First-principles data

Crystal	Symmetry	Theory	Remark	Total magnetic moment per atom [μB per atom]
VZn	Cmmm	DFT-r2SCAN	-	0.00
YCu2Si	P21/m	DFT-r2SCAN	-	0.00
V4SiO10	P4_2/m	r2SCAN+U	-	0.00
GaTcO4	I41md	DFT-r2SCAN	the magnetic order is undecided	0.33
MnOs2O6	P42/mnm	r2SCAN+U	-	0.00
Si3BN5	P6_3/mmc	DFT-r2SCAN	-	0.00
Sr3GeO4	P2_1/m	DFT-r2SCAN	-	0.00
Cs2LaF5	Pnma	PBE0	-	0.00
FePdSi	Pnma	DFT-r2SCAN	-	0.00
PdSc2O4	P-1	DFT-r2SCAN	-	0.00
CoAl2S4	I-4	r2SCAN+rVV10	-	0.00
antiperovskite Mn3PtN	-	DFT-r2SCAN	-	0.00
KSr7Ta2V6O24	R-3m	DFT-PBEsol	-	0.00
MnFeN2	I-42d	DFT-PBEsol	-	0.00
ScAl3O6	R3	DFT-r2SCAN	-	0.00
MoCr3H4	P6_3/mmc	DFT-r2SCAN	-	0.32
AgCu3Ni2Ge2S8	P2	DFT-r2SCAN	-	0.00
Cs3Bi2Cu3S6	P2_1/c	r2SCANh	-	0.00
Cu2Ru2O5	P1	DFT-r2SCAN	-	0.02
hexacelsian (BaAl2Si2O8)	P-3	r2SCAN+rVV10	-	0.00
Cr3Zn2N	P4_132	DFT-PBEsol	-	0.00
Sn2SiTe6	P21/c	r2SCAN+rVV10	-	0.00
Al2Se3	R-3c	DFT-r2SCAN	-	0.00
Pt3AgO	R-3m	DFT-r2SCAN	the magnetic order is undecided	0.00